{"formula": "gas-phase dissociative electron attachment e⁻ + InMe(OSiH3) → InMe + SiH3O⁻", "xc": "PBE0-D3(BJ)//ωB97X-D3(BJ)", "remark": "not checked against measurements", "0 K thermochemical threshold energy [eV]": -0.37}
{"formula": "the gas-phase ion-pair formation e⁻ + GaFI2 → GaI2⁺ + F⁻ + e⁻", "xc": "r²SCAN-D4//ωB97X-D3(BJ)", "remark": "not checked against measurements", "0 K thermochemical threshold energy [eV]": 9.20}
{"formula": "gas-phase dissociative ionization e⁻ + InMe2(NSi2H6) → InMe(NSi2H6)⁺ + CH3 + 2 e⁻", "xc": "r²SCAN-D4//ωB97X-D3(BJ)", "remark": "not checked against measurements", "0 K thermochemical threshold energy [eV]": 8.83}
{"formula": "the gas-phase dissociative ionization e⁻ + Hf(GeH3)Cl3 → HfCl3 + GeH3⁺ + 2 e⁻", "xc": "r²SCAN-D4//ωB97X-D3(BJ)", "remark": "not checked against measurements", "0 K thermochemical threshold energy [eV]": 10.70}
{"formula": "gas-phase dissociative electron attachment e⁻ + GeH2(NMe2)2 → GeH2(NMe2)⁻ + NMe2", "xc": "ωB97M-V//ωB97X-D3(BJ)", "remark": "not checked against measurements", "0 K thermochemical threshold energy [eV]": 1.41}
{"formula": "gas-phase dissociative ionization e⁻ + Si(O)MeF → SiOF + CH3⁺ + 2 e⁻", "xc": "ωB97M-V//ωB97X-D3(BJ)", "remark": "not checked against measurements", "0 K thermochemical threshold energy [eV]": 13.55}
{"formula": "dissociative electron attachment to gas-phase HfO(OH)2 yielding O⁻ and Hf(OH)2", "xc": "CCSD(T)//ωB97X-D3(BJ)", "remark": "not checked against measurements", "0 K thermochemical threshold energy [eV]": 5.40}
{"formula": "the gas-phase ion-pair formation e⁻ + AsO → As⁺ + O⁻ + e⁻", "xc": "PBE0-D3(BJ)//ωB97X-D3(BJ)", "remark": "not checked against measurements; an atom's spin-orbit lowering may be too small", "0 K thermochemical threshold energy [eV]": 13.18}
{"formula": "gas-phase ion-pair formation e⁻ + Cu(allyl)2 → Cu(allyl)⁺ + allyl⁻ + e⁻", "xc": "PBE0-D3(BJ)//ωB97X-D3(BJ)", "remark": "not checked against measurements", "0 K thermochemical threshold energy [eV]": 8.35}
{"formula": "F⁻ formation from gaseous TaF2(NH2) by electron-induced ion-pair dissociation, leaving TaF(NH2)⁺", "xc": "CCSD(T)//ωB97X-D3(BJ)", "remark": "not checked against measurements; a ground state's spin is unsure", "0 K thermochemical threshold energy [eV]": 10.54}
{"formula": "gas-phase dissociative ionization e⁻ + SiEt3Cl → SiEt2Cl⁺ + C2H5 + 2 e⁻", "xc": "PBE0-D3(BJ)//ωB97X-D3(BJ)", "remark": "not checked against measurements", "0 K thermochemical threshold energy [eV]": 10.17}
{"formula": "appearance of F⁺ from gaseous (CF3)2CO under electron impact (co-products: CF3C(O)CF2 + 2 e⁻)", "case": "parent molecule: hexafluoroacetone", "xc": "CCSD(T)//ωB97X-D3(BJ)", "0 K thermochemical threshold energy [eV]": 22.17}